First-principles data

r2SCAN+rVV10 shifted to the HSE06 gap predicts that C₂H₁₂O₄S (P2₁/c) has an optical absorption edge at 1 μm⁻¹ (direct transitions only) of 6.45 eV, a theoretical onset energy in excess of the band gap Eg of 0.07 eV, an optical absorption edge at 10 μm⁻¹ (direct transitions only) of 6.50 eV, an α at 589 nm (direct transitions only) of 0.00 per μm and a photovoltaic efficiency limit of a 0.5 μm film from direct optical transitions of 0.0 %. r2SCAN+rVV10 shifted to the HSE06 gap gives Rb4NiAs2 (R-3m) a refractive index extrapolated to infinite wavelength of 2.24, an optical dielectric constant of 5.04, a refractive index at 589 nm of 2.59, a long-wavelength birefringence of 0.615, a birefringence at 589 nm of 2.296 and an optical absorption edge at 1 μm⁻¹ (direct transitions only) of 1.81 eV. DFT (r2SCAN) predicts that Ba₅Pb₃ (I4/mcm) has a fraction of incident sunlight absorbed by an opaque specimen of 56 %, a visible light transmittance of a 10 nm film of 31 %, a width of the photon-energy range with hyperbolic dispersion of 0.00 eV and a mean imaginary part of the interband dielectric function from 800 to 2500 nm of 12. r2SCAN+SOC predicts that C13H9NOS (P21) has a hole-band spin splitting of 0.00 meV and a CB spin splitting of 0.00 meV. r2SCAN+rVV10 shifted to the HSE06 gap predicts that NiPSe₃ (C2/m) has a refractive index extrapolated to infinite wavelength of 2.96, an optical dielectric constant of 8.75, a refractive index at 589 nm of 3.43, a long-wavelength birefringence of 0.665, a birefringence at 589 nm of 1.040 and an optical absorption edge at 1 μm⁻¹ (direct transitions only) of 2.44 eV. DFT (r2SCAN) gives FeSi-type ReSi a per-atom electron population of the occupied Re(5d) states of 6.2, a band center ε_5d − EF of occupied Re states of -3.38 eV, a per-atom electron population of the occupied Si(3p) states of 2.7 and a band center ε_3p − EF of occupied Si states of -5.01 eV. DFT (r2SCAN) gives Ca₂TaIr₄Ga₃ (P-4m2) a mean net atomic charge of Ca from Bader analysis of 1.44 e, a mean net atomic charge of Ta from Bader analysis of 1.39 e, a mean net atomic charge of Ir from Bader analysis of -1.36 e and a mean net atomic charge of Ga from Bader analysis of 0.39 e. r2SCAN+rVV10 predicts that the 121Sb Mössbauer resonance in NH₄SbCl₆ (C2/c) has an isomeric shift of Sb referred to InSb of 4.66 mm/s, a quadrupolar coupling constant at the Sb nucleus of 0.72 mm/s, a principal component of the electric field gradient at the antimony site of -1.65 ×10²¹ V/m² and a (Vxx − Vyy)/Vzz at the Sb site of 0.18. DFT (r2SCAN) predicts that AlGe (Imm2) has a perceptual lightness L* of 73, a redness (a*) of 7, a CIELAB b* of 0.00 and a C* value in CIELAB color space of 7. DFT (r2SCAN) predicts that Fe₇Co (Cmmm) has a local magnetic moment on Co of 1.91 μ_B. DFT (r2SCAN) gives CaLaPdAg (F-43m) a second-order elastic constant C11 of 88.9 GPa, a second-order elastic constant C12 of 44.6 GPa and a second-order elastic constant C44 of 19.4 GPa. r2SCAN+rVV10 predicts that Tl₂YInBr₆ (R3) has a mean atomic volume of 35.4 Å³/atom. DFT (r2SCAN) predicts that Ti₂WPt (P4/mmm) has a 400–700 nm absorption cross section per volume of a sphere in water in the small-particle limit of 14 μm²/μm³ and a 700–1350 nm absorption cross section per volume of a sphere in water in the small-particle limit of 3.3 μm²/μm³. DFT (r2SCAN) predicts that Sc₂Au₁₇ (R-3m) has a total magnetic moment per atom of 0.05 Bohr magnetons per atom. DFT (r2SCAN) predicts that SrRuGe₃ (I4mm) has a Fermi-level density of states of 0.53 per eV per atom. DFT (r2SCAN) gives LaNiRhSbP (P4/nmm) an average atomic basin volume of lanthanum from Bader analysis of 20.6 Å³, an average atomic basin volume of nickel from Bader analysis of 12.6 Å³, an average atomic basin volume of rhodium from Bader analysis of 19.5 Å³, an average atomic basin volume of antimony from Bader analysis of 22.5 Å³ and an average atomic basin volume of phosphorus from Bader analysis of 17.5 Å³. r2SCAN+rVV10 gives Na₂LiBiI₆ (R3) an enthalpy of formation of -1.05 eV/atom. DFT (r2SCAN) predicts that ScMn₂Pd₈ (C2/m) has a Fermi-level density of states of 0.31 per eV per atom. DFT (r2SCAN) predicts that Hf₂CrAl₃ (R-3m) has an average atomic basin volume of hafnium from Bader analysis of 17.3 Å³, an average atomic basin volume of chromium from Bader analysis of 17.9 Å³ and an average atomic basin volume of aluminum from Bader analysis of 16.7 Å³. r2SCAN+rVV10 predicts that H₃S₂ (P1) has a mean atomic volume of 14.8 Å³/atom. DFT (r2SCAN) predicts that CaY₂Rh₂ (P4/mbm) has a 400–700 nm absorption cross section per volume of a sphere in water in the small-particle limit of 16 μm²/μm³ and a 700–1350 nm absorption cross section per volume of a sphere in water in the small-particle limit of 6.1 μm²/μm³. DFT (r2SCAN) gives MgZr(BO3)2 (R-3) an average atomic basin volume of magnesium from Bader analysis of 4.8 Å³, an average atomic basin volume of zirconium from Bader analysis of 10.0 Å³, an average atomic basin volume of boron from Bader analysis of 1.5 Å³ and an average atomic basin volume of oxygen from Bader analysis of 13.5 Å³. DFT (r2SCAN) gives AuZr₆N₄ (Cmcm) a Re εr at 633 nm wavelength of -4.1 and an imaginary relative permittivity (2nk) at 633 nm of 18. r2SCAN+rVV10 gives LaGaSe₂ (C2) an electron effective mass along a direction 3° from the reciprocal axis c* of 0.39 m₀ and an electron mass transverse to that direction of 0.33 m₀. DFT (r2SCAN) predicts that BaCaMgF₆ (P-31c) has an average atomic basin volume of barium from Bader analysis of 26.5 Å³, an average atomic basin volume of calcium from Bader analysis of 11.8 Å³, an average atomic basin volume of magnesium from Bader analysis of 4.5 Å³ and an average atomic basin volume of fluorine from Bader analysis of 17.5 Å³. DFT (r2SCAN) predicts that CeIn₂ (Imma) has an intensity reflection coefficient at 450 nm of 52 %, an intensity reflection coefficient at 550 nm of 53 %, an intensity reflection coefficient at 633 nm of 53 % and an intensity reflection coefficient at 650 nm of 53 %. DFT (r2SCAN) gives PdInGa₃ (P2₁/m) a Fermi-level density of states of 0.28 per eV per atom. DFT (r2SCAN) predicts that Pt2Cu5Ga (Pbam) has an interband part of Im ε(ω) at a photon energy of 0.5 eV of 61, an interband part of Im ε(ω) at a photon energy of 0.75 eV of 71, an interband part of Im ε(ω) at a photon energy of 1 eV of 63, an interband part of Im ε(ω) at a photon energy of 1.25 eV of 35, an interband part of Im ε(ω) at a photon energy of 1.5 eV of 25 and an interband part of Im ε(ω) at a photon energy of 2 eV of 15. r2SCAN+rVV10 gives BaSn₂Bi₂ (R-3m) an enthalpy of formation of -0.42 eV/atom. DFT (r2SCAN) predicts that Ca₂Rh₃PdAs₄ (P-4m2) has a principal component of the electric field gradient at the calcium site of -0.26 ×10²¹ V/m², a (Vxx − Vyy)/Vzz at the Ca site of 0.45, a size of the Ca NMR quadrupolar coupling CQ of 0.253 MHz and a highest Ca NQR frequency of 0.053 MHz. DFT (r2SCAN) predicts that tetragonal SrCuO₂ has a maximum local spin magnetic moment μ_spin within a sphere of 0.46 μ_B. r2SCAN+U+rVV10 predicts that LiTl3Mn2Br9 (P-3m1) has a ρλ along the worst axis of 288 ×10⁻¹⁶ Ω m² and a current spin polarization of 100 %.